Compound & Case & Method & Remark & Reaction energy ΔE for passivation with O$_{2}$ molecules as the atom reservoir (ΔE < 0 if exothermic, E$_{F}$ at midgap in 4H-SiC) [eV] & Passivation reaction energy (negative if exothermic) from H2O, releasing H2 (Fermi level at mid-gap of 4H-SiC) [eV] \\
\hline
silicon dangling bond (three carbon neighbors) with added oxygen near the interface between SiO$_{2}$ and the polar faces of 4H-SiC & Si-face (0001) 4H-SiC under study at interface 1 with SiO$_{2}$, defect depth 0.8 Å in the 4H-SiC & DFT (r2SCAN) & one site in one model; the site was built around H, so may be tight; a lower structure may be missing; the passivant also bonds to other atoms; not checked against measurements & -3.20 & -0.72 \\